Simulation summary

We ran B3LYP-D4/C-PCM on the intermediate in the aqueous cleavage of the Si-N bond of Si(NH2)2F-NHSiH3 (a cluster model of silicon nitride) by F⁻ (no further explicit waters, etchant at 1 mol/L, associative path; at this point: adduct) and found that its silicon–nitrogen separation along the bond to the leaving group is 1.759 angstrom.
When the initial intermediate in the scission of the Si-N bond of Si(NH2)3-N(SiH3)2, a molecular model of silicon nitride, by NH3(aq) (3 further explicit waters, etchant at 1 mol/L, associative path; at this point: adduct) is calculated with B3LYP-D4/C-PCM, the silicon–nitrogen separation along the bond to the leaving group is 1.826 angstrom, the length of the new Si-O bond is 1.658 angstrom and the angle subtended at the central atom by the added group and the leaving group is 94 degrees.
When the second transition state in the aqueous cleavage of the Si-N bond of Si(NH2)3-NH2 (a cluster model of silicon nitride) by water (helped by F⁻) (3 further explicit waters, etchant at 1 mol/L, associative path; at this point: Si-N breaks) is calculated with B3LYP-D4/C-PCM, the silicon–nitrogen separation along the bond to the leaving group is 2.735 angstrom and the magnitude of the unstable-mode frequency is 90 1/cm.
We ran B3LYP-D4/C-PCM on the fifth transition state in the aqueous cleavage of the Si-N bond of Si(NHSiH3)(NH2)2-NH2 (a cluster model of silicon nitride) by HF with H3O⁺ (3 further explicit waters, etchant at 1 mol/L, its parts already together, associative path; at this point: Si-N breaks) and found that its silicon–nitrogen separation along the bond to the leaving group is 3.059 angstrom and its magnitude of the unstable-mode frequency is 113 1/cm.
We ran B3LYP-D4/C-PCM on the second intermediate in the aqueous cleavage of the Si-N bond of SiF3-NHSiH3 (a cluster model of silicon nitride) by HF with HCl (3 further explicit waters, etchant at 1 mol/L, its parts already together, associative path; at this point: adduct) and found that its silicon–nitrogen separation along the bond to the leaving group is 1.926 angstrom.
We ran B3LYP-D4/C-PCM on the fifth transition state in the aqueous cleavage of the Si-N bond of Si(NH2)2F-NHSiH3 (a cluster model of silicon nitride) by NH2O⁻ (3 further explicit waters, etchant at 1 mol/L, associative path; at this point: Si-N breaks) (remark: the vibrations don't confirm a saddle) and found that its silicon–nitrogen separation along the bond to the leaving group is 2.865 angstrom and its magnitude of the unstable-mode frequency is 23 1/cm.
When the gas-phase reaction Hf(CH3)2Cp2 + cyclo[NHSiH2NHSiH2] → Hf(NHSiH2NHSiH2(cyclo[CHCHCHCHCH]))(CH3)2Cp (second reactant: a molecular model of a silazane ring of two Si; surface modeled: silicon nitride) is calculated with ωB97X-D3(BJ) (remark: a structure keeps a stray imaginary mode), the length of the reacting Si–N bond in the second reactant is 1.73 angstrom, the Mayer's bond order for the reacting silicon-nitrogen bond in the second-listed reactant is 1.05 and the Hirshfeld atomic charge of Si at the reaction center in reactant 2 is 0.42 e.
We ran B3LYP-D4/C-PCM on the fourth intermediate in the aqueous cleavage of the Si-N bond of Si(NHSiH3)(NH2)2-NHSiH3 (a cluster model of silicon nitride) by water (helped by H3PO4) (3 further explicit waters, etchant at 1 mol/L, associative path; at this point: adduct) and found that its silicon–nitrogen separation along the bond to the leaving group is 1.942 angstrom, its length of the new Si-O bond is 1.652 angstrom and its angle subtended at the central atom by the added group and the leaving group is 85 degrees.
We ran B3LYP-D4/C-PCM on the first transition state in the aqueous cleavage of the Si-N bond of Si(NH2)2F-NHSiH3 (a cluster model of silicon nitride) by OH⁻ (3 further explicit waters, etchant at 1 mol/L, associative path; at this point: Si-O forms) and found that its silicon–nitrogen separation along the bond to the leaving group is 1.718 angstrom, its magnitude of the unstable-mode frequency is 95 1/cm, its d(Si–O) of the forming bond is 2.679 angstrom and its angle between the forming bond and the leaving-group bond is 84 degrees.
We ran B3LYP-D4/C-PCM on the second transition state in the aqueous cleavage of the Si-N bond of Si(NHSiH3)2(NH2)-NHSiH3 (a cluster model of silicon nitride) by water (3 further explicit waters, in pure water, associative path; at this point: 2 H transfers) and found that its silicon–nitrogen separation along the bond to the leaving group is 1.926 angstrom and its magnitude of the unstable-mode frequency is 955 1/cm.
When the homogeneous gas-phase protolytic reaction between SiH3N(CH3)2 and N2H4 producing SiH3NHNH2 and HN(CH3)2 is calculated with ωB97X-D3(BJ), the d(Si–N) of the new bond in the first product is 1.72 angstrom, the MBO of the newly formed Si–N bond in product 1 is 1.12, the q_Si (Hirshfeld, product 1) is 0.34 e, the length of the new hydrogen–nitrogen bond in the second reaction product is 1.01 angstrom and the H-N Mayer BO (bond formed, product 2) is 0.98.
We ran B3LYP-D4/C-PCM on the intermediate in the aqueous cleavage of the Si-N bond of Si(OH)3-N(CH3)2 (a cluster model of SiCN) by acid hydrolysis with H3O⁺ (3 further explicit waters, etchant at 1 mol/L, associative path; at this point: adduct) and found that its silicon–nitrogen separation along the bond to the leaving group is 1.950 angstrom.
When the second transition state in the aqueous cleavage of the Si-N bond of SiH2(NH2)-NHSiH3 (a cluster model of hydrogen-rich nitride or polysilazane) by OH⁻ (3 further explicit waters, etchant at 1 mol/L, associative path; at this point: Si-N breaks and 2 H transfers) is calculated with B3LYP-D4/C-PCM, the silicon–nitrogen separation along the bond to the leaving group is 2.037 angstrom and the magnitude of the unstable-mode frequency is 1062 1/cm.
We ran B3LYP-D4/C-PCM on the third TS of HF2⁻-induced Si–N bond scission in aqueous Si(NH2)2F-NHSiH3 (a molecular model of silicon nitride) (6 further explicit waters, etchant at 1 mol/L, associative path; at this point: H transfer) and found that its silicon–nitrogen separation along the bond to the leaving group is 1.813 angstrom and its magnitude of the unstable-mode frequency is 895 1/cm.
We ran B3LYP-D4/C-PCM on the third intermediate in the aqueous cleavage of the Si-N bond of Si(NHSiH3)F2-NHSiH3 (a cluster model of silicon nitride) by F⁻ (3 further explicit waters, etchant at 1 mol/L, associative path; at this point: adduct) and found that its silicon–nitrogen separation along the bond to the leaving group is 2.062 angstrom, its length of the new Si-O bond is 1.752 angstrom and its angle subtended at the central atom by the added group and the leaving group is 89 degrees.
When the Si(NH2)3-NH2 cluster model of silicon nitride at the third transition state of Si–N cleavage by H3PO4(aq) (3 further explicit waters, etchant at 1 mol/L, associative path; at this point: Si-O forms) is calculated with B3LYP-D4/C-PCM, the silicon–nitrogen separation along the bond to the leaving group is 1.920 angstrom, the magnitude of the unstable-mode frequency is 181 1/cm, the d(Si–O) of the forming bond is 2.395 angstrom and the angle between the forming bond and the leaving-group bond is 81 degrees.
We ran B3LYP-D4/C-PCM on the Si(NHSiH3)2F-NHSiH3 cluster model of silicon nitride at the third transition state of Si–N cleavage by NH3(aq) (3 further explicit waters, etchant at 1 mol/L, associative path; at this point: Si-N forms) and found that its silicon–nitrogen separation along the bond to the leaving group is 1.995 angstrom, its magnitude of the unstable-mode frequency is 88 1/cm, its d(Si–N) of the forming bond is 2.817 angstrom and its angle between the forming bond and the leaving-group bond is 79 degrees.
When the second intermediate (IM2) in Si-N bond cleavage by H3PO4(aq) in silicon nitride modeled as the cluster Si(OH)F2-NHSiH3 (3 further explicit waters, etchant at 1 mol/L, associative path; at this point: adduct) is calculated with B3LYP-D4/C-PCM, the silicon–nitrogen separation along the bond to the leaving group is 1.938 angstrom.
We ran B3LYP-D4/C-PCM on the third TS of OH⁻-induced Si–N bond scission in aqueous Si(NHSiH3)F2-NHSiH3 (a molecular model of silicon nitride) (3 further explicit waters, etchant at 1 mol/L, associative path; at this point: Si-N breaks and H transfer) and found that its silicon–nitrogen separation along the bond to the leaving group is 2.104 angstrom and its magnitude of the unstable-mode frequency is 722 1/cm.
When the third transition state in the aqueous cleavage of the Si-N bond of Si(NH2)3-N(CH3)SiH3 (a cluster model of SiCN) by HF2⁻ (3 further explicit waters, etchant at 1 mol/L, associative path; at this point: H transfer) is calculated with B3LYP-D4/C-PCM, the silicon–nitrogen separation along the bond to the leaving group is 2.057 angstrom and the magnitude of the unstable-mode frequency is 673 1/cm.
When the initial intermediate in the rupture of the Si-N bond of Si(OH)3-NH2, a molecular model of silicon nitride, by the OH⁻ anion in water (1 further explicit water, etchant at 1 mol/L, associative path; at this point: adduct) is calculated with B3LYP-D4/C-PCM, the silicon–nitrogen separation along the bond to the leaving group is 1.768 angstrom.
When the first transition state in the aqueous cleavage of the Si-N bond of SiF3-N(SiH3)2 (a cluster model of silicon nitride) by water (helped by H2PO4⁻) (3 further explicit waters, etchant at 1 mol/L, associative path; at this point: Si-O forms and H transfer) is calculated with B3LYP-D4/C-PCM, the silicon–nitrogen separation along the bond to the leaving group is 1.692 angstrom, the magnitude of the unstable-mode frequency is 84 1/cm, the d(Si–O) of the forming bond is 2.292 angstrom and the angle between the forming bond and the leaving-group bond is 84 degrees.
We ran B3LYP-D4/C-PCM on the sixth transition state in the aqueous cleavage of the Si-N bond of Si(NHSiH3)F2-NHSiH3 (a cluster model of silicon nitride) by water (helped by H3PO4) (3 further explicit waters, etchant at 1 mol/L, associative path; at this point: Si-O breaks and 3 H transfers) and found that its silicon–nitrogen separation along the bond to the leaving group is 1.911 angstrom and its magnitude of the unstable-mode frequency is 46 1/cm.
When the third transition state in the aqueous cleavage of the Si-N bond of Si(OH)3-NHSi(OH)3 (a cluster model of silicon nitride) by water (3 further explicit waters, in pure water, associative path; at this point: Si-N breaks) is calculated with B3LYP-D4/C-PCM, the silicon–nitrogen separation along the bond to the leaving group is 2.402 angstrom and the magnitude of the unstable-mode frequency is 167 1/cm.